First-principles data

r2SCAN gives an O atom (bonded to 1 In, 1 Ga and 1 Zn; 3.27 Å from the defect) at interstitial H (charge +1; as a hydroxyl; nearest metals Ga at 2.4 Å, Zn at 2.7 Å, Zn at 2.9 Å, Zn at 2.9 Å and Ga at 3.1 Å) in low-density amorphous InGaZnO$_4$ (5.24 g/cm³) (remark: such values missed their lab check; a learned potential made the glass) a ¹⁷O NMR quadrupolar coupling parameter C_Q of 5.05 MHz and a η (EFG) of 0.49.